CH₃CH₂CH₂_ad → CH₃CHCH₂_ad + H_ad on Al-terminated γ-TiAl (110) was studied in harmonic transition-state theory on optB88-vdW//rev-vdW-DF2 (remark: the same calculation in rev-vdW-DF2 missed its lab check on barriers), where its log10(kf/s⁻¹) at 200 °C equals 3.8, its log10(kf/s⁻¹) at 300 °C equals 5.3, its log10(kf/s⁻¹) at 400 °C equals 6.4 and its log10 of the reverse reaction rate per site in s⁻¹ at unit coverages and 300 °C equals 4.2.
Within rev-vdW-DF2, Ru(C₂H₄)/Ru(101̄5) is found to have a shortest bond from adsorbate Ru to surface Ru of 2.50 Å, a shortest interfacial C–Ru bond, adsorbate C to surface Ru of 2.46 Å, a r_max(Ru–C), adsorbate-internal bonds of 2.22 Å, a r_max(C–H), adsorbate-internal bonds of 1.12 Å and a carbon–carbon bond length in the adsorbate of 1.46 Å.
Within transition-state theory on HSE06-D3(BJ)//r²SCAN+rVV10, benzenethiol adsorbed on amorphous SiO₂ with 4.1 OH per 100 Å² of surface (1.45 nm² supercell) (remark: not checked against measurements; one patch of a glass that a learned potential made; the slab has a lower form) is found to have an Arrhenius activation energy of molecular desorption at 250 °C of 0.99 eV, a log10[k_des,mol (s⁻¹)] at 150 °C of 5.6, a log10[k_des,mol (s⁻¹)] at 250 °C of 7.9, a log10[k_des,mol (s⁻¹)] at 350 °C of 9.4 and a log10[k_des,mol (s⁻¹)] at 450 °C of 10.5.
A Sc-for-W substitution in 2H-tungsten(IV) selenide was studied in r²SCAN+rVV10 with HSE06 band edges (remark: this method missed its lab check on levels), where its zero-phonon line for electron capture in charge state 0 equals 1.06 eV, its lattice relaxation energy for electron capture by the 0 charge state equals 0.02 eV and its emission FWHM at 300 K for electron capture in charge state 0 equals 0.08 eV.
Within RPBE//r²SCAN+rVV10, the reaction Zr* + F* + Sn(acac)2(g) → Zr(acac)* + SnF(acac)(g) at a top Zr atom (originally bonded to 6 F) on amorphous ZrF4 (1.39 nm² cell) (remark: not checked against measurements; one site of one small amorphous model) is found to have an energy change on ligand uptake of -0.26 eV.
Within HSE06, a Ga-for-Nb substitution in ferroelectric lithium metaniobate (R3c) (remark: the carriers may be the host's own; a charge may not be stable; a further charge may be stable) is found to have a most positive stable charge state of 4 e.
Within HSE06, a N-for-O substitution in hafnium zirconate (P1̄) (ordered alloy, Wyckoff 2i, site environment 1 Hf + 2 Zr + 1 O, d_avg = 2.20 Å) is found to have a r_min(N–O), charge state q = +5 of 1.24 Å, an off-center distance of the N dopant, charge state +5 of 2.17 Å, a r_min(N–O), charge state q = +4 of 1.35 Å, an off-center distance of the N dopant, charge state +4 of 2.13 Å, a r_min(N–O), charge state q = +2 of 1.39 Å and an off-center distance of the N dopant, charge state +2 of 0.93 Å.
the fragmentation of adsorbed CHCHCH into C₂H₂ and CH adspecies on Si-terminated NiSi₂(111) was studied in r²SCAN+rVV10//rev-vdW-DF2 (remark: not checked against measurements), where its energy change of the surface reaction, each species adsorbed on its own equals 1.31 eV.
a stack of α-In2Se3-type In2S3 (fourfold side down), α-In2Se3-type In2S3 (fourfold side down) and α-In2Se3-type In2S3 (fourfold side up) (bottom to top) in AbBcA BcCaB CbAaC stacking (stacking sequence read from the bottom up, capital letters denote anions) was studied in rev-vdW-DF2 (remark: not checked against measurements; rough, as the gap is nearly or fully closed), where its binding energy per pair of adjacent layers equals 16.70 meV/Å^2, its change in electrostatic potential from the bottom vacuum to the top vacuum equals -1002.3 mV and its 2D electric polarization along the upward surface normal equals -8.875 pC/m.
An O atom (of a hydroxyl; neighbours In at 2.13 Å (which has 6 O), In at 2.25 Å (6 O), In at 2.34 Å (6 O); H at 1.008 Å; 1.01 Å from the defect) at interstitial H (charge +1; as a hydroxyl; nearest metals Zn at 2.2 Å, In at 2.6 Å, In at 2.7 Å, In at 2.8 Å and In at 2.9 Å) in amorphous In-Ga-Zn-O (In:Ga:Zn = 10:1:1) was studied in HSE06 ΔSCF on r²SCAN geometries (remark: a learned potential made the glass; without the cell's charged background, about 0.2 eV higher per unit of positive charge), where its O 1s XPS binding energy shift vs. the mean over O atoms in the defect-free film equals 1.49 eV.
Within PBEsol ΔSCF on r²SCAN+rVV10 geometries, a C atom (bonded to 3 H and Al; one of 2 alike) of intact adsorbed AlHMe2 on pristine Cu(111) (adsorption density 1.14 nm⁻²) (remark: not checked against measurements) is found to have a core-level C 1s binding-energy shift (relative to C bonded to 3 H and Al in gaseous AlHMe2, after adding the adsorbate-free surface's work function) of -1.90 eV.
Within optB88-vdW//rev-vdW-DF2, the reaction MoH(Cp)* → MoH* + (Cp)* on Si-terminated hexagonal MoSi2(10-11) (remark: the same calculation in rev-vdW-DF2 missed its lab check; the saddle has no imaginary mode on a rigid slab) is found to have a reaction barrier measured from the adsorbed reactant of 2.52 eV.